Calculated properties

| formula | method | remark | average bond distance [Å] | energy of formation [eV atom⁻¹] |
|---|---|---|---|---|
| amorphous Si57Ba25Al12B6 oxynitride with 57% N | r2SCAN+rVV10 | a learned potential made the glass | 2.145 | -1.97 |
| non-crystalline Si–B–Ca–O (18.4 at.% Si, 10.3 at.% B, 9.6 at.% Ca and 61.8 at.% O) | r2SCAN+rVV10 | a learned potential made the glass | 1.849 | -2.95 |
| non-crystalline Si–Mg–B–O–N (25.8 at.% Si, 12.1 at.% Mg, 3.8 at.% B, 36.2 at.% O and 22.2 at.% N) | r2SCAN+rVV10 | a learned potential made the glass | 1.796 | -2.19 |
| non-crystalline Si–K–Al–B–O (20.2 at.% Si, 11.3 at.% K, 6.5 at.% Al, 2.4 at.% B and 59.5 at.% O) | r2SCAN+rVV10 | a learned potential made the glass | 2.132 | -2.88 |